Formula, Symmetry, Theory, Remark, Formation enthalpy [eV atom⁻¹]
orthorhombic Sr2ZrSnO6, "Amm2, no. 38", LDA, doubtful: it includes the strain energy of another functional's geometry, -3.1
BiScAl2O6, P21/c, PBEsol, -, -2.5
GeTiO3, Pm-3m, PBE, -, -2.0
rhombohedral Ni3Fe, "R-3m, no. 166", PBE, -, 0.0